[DFT-PBEsol] Ge2N2O [Cmc21, orthorhombic], +2% uniaxial strain along [010]: lowest zone-center optical phonon frequency (negative if imaginary) = 136.9 cm^-1, orientationally averaged electronic relative permittivity εr,∞ = 4.159, n_avg (long-wavelength limit, mean over directions) = 2.039; vs experiment: Ge2N2O (phase not stated): refractive index = 1.8 (film, GeO2 layer nitrided by long ammonia anneal)
[DFT-PBEsol] Fe2Co3Ge [P-3m1, trigonal], -2% uniaxial strain along [0001]: lowest zone-center optical phonon frequency (negative if imaginary) = 157.0 cm^-1
[DFT-PBEsol] V6Mn4CoPd [I4/mmm, tetragonal]: lowest zone-center optical phonon frequency (negative if imaginary) = 80.76 cm^-1
[HISS] Cs2TeBr4I2 [I4/mmm]: lowest zone-center optical phonon frequency (negative if imaginary) = 11.08 cm^-1
[DFT-PBEsol] Al4N3P [Pm, monoclinic]: lowest zone-center optical phonon frequency (negative if imaginary) = 151.7 cm^-1
[DFT (r2SCAN)] Pt3Ni2Au [P4/mmm, tetragonal], at 5 GPa (remark: doubtful): lowest zone-center optical phonon frequency (negative if imaginary) = 56.72 cm^-1
[DFT-PBEsol] K3AlGa2O6 [C2/m, monoclinic]: lowest zone-center optical phonon frequency (negative if imaginary) = 124.9 cm^-1, orientationally averaged electronic relative permittivity εr,∞ = 3.619, n_avg (long-wavelength limit, mean over directions) = 1.903
[hybrid DFT (HSE06)] InGa4N5 [R3m, rhombohedral]: lowest zone-center optical phonon frequency (negative if imaginary) = 70.17 cm^-1
[r2SCAN+D3(BJ)] orthorhombic HgO, -2% biaxial strain in the (001) plane: lowest zone-center optical phonon frequency (negative if imaginary) = 34.97 cm^-1
[DFT-PBEsol] VNiGa [I4mm]: lowest zone-center optical phonon frequency (negative if imaginary) = 184.5 cm^-1, e-ph resistivity at room temperature (I ∥ ab) = 24.32 μΩ-cm, c-axis electron-phonon resistivity at room temperature = 17.72 μΩ-cm, e-ph coupling constant = 0.342, electron MFP at room temperature = 7.723 nm
[DFT-PBEsol] Sc6AgAuIn4 [I4/mmm, tetragonal]: lowest zone-center optical phonon frequency (negative if imaginary) = 34.24 cm^-1
[DFT (r2SCAN)] BaGa3Mg [I4mm, tetragonal]: lowest zone-center optical phonon frequency (negative if imaginary) = 49.39 cm^-1
[DFT-PBEsol] SrGa2S4 [I422, tetragonal]: lowest zone-center optical phonon frequency (negative if imaginary) = 59.91 cm^-1, orientationally averaged electronic relative permittivity εr,∞ = 5.553, n_avg (long-wavelength limit, mean over directions) = 2.357, birefringence Δn (ne − no) = 0.276
[SevenNet-0 (machine-learned potential)] MnGa2S4 [I-4, tetragonal], +1.5% biaxial strain in the (001) plane: lowest zone-center optical phonon frequency (negative if imaginary) = 92.82 cm^-1
[DFT-PBEsol] TiRuCoGa [F-43m, cubic], at 2 GPa: lowest zone-center optical phonon frequency (negative if imaginary) = 232.2 cm^-1
[DFT (r2SCAN)] Ca4AsSbO [I4mm], +0.8% biaxial strain in the (100) plane: lowest zone-center optical phonon frequency (negative if imaginary) = 89.26 cm^-1
[hybrid DFT (HSE06)] HfW2C2 [Immm, orthorhombic], on the lattice of TiW2C2: lowest zone-center optical phonon frequency (negative if imaginary) = 165.2 cm^-1
[HSE12s+SOC] RbTlO [R3m, rhombohedral]: lowest zone-center optical phonon frequency (negative if imaginary) = 56.00 cm^-1
[PET-OMat-S (machine-learned potential)] TaCu5Al4 [P4/mmm], on the lattice of TaRu5Al4: lowest zone-center optical phonon frequency (negative if imaginary) = 61.87 cm^-1
[rVV10] PtCl3I [C2/m, monoclinic]: lowest zone-center optical phonon frequency (negative if imaginary) = 58.77 cm^-1
[HSE03] Ba2As [I4/mmm], +3% biaxial strain in the (100) plane: lowest zone-center optical phonon frequency (negative if imaginary) = -46.75 cm^-1
[PET-OMat-S (machine-learned potential)] In3Al4P4As3 [R3m, rhombohedral]: lowest zone-center optical phonon frequency (negative if imaginary) = 32.86 cm^-1
[r2SCAN+D3(BJ)] In3AlS6 [Cm]: lowest zone-center optical phonon frequency (negative if imaginary) = -36.39 cm^-1
[hybrid DFT (HSE06)] CdZn3Se4 [P-4m2, tetragonal], +0.75% biaxial strain in the (110) plane: lowest zone-center optical phonon frequency (negative if imaginary) = 47.30 cm^-1